First-principles data

DD-RSH-CAM predicts that an interstitial Cu atom in AlInP2 [P-4m2] has a Cu–P nearest-neighbour bond length for charge +1 of 2.41 Å.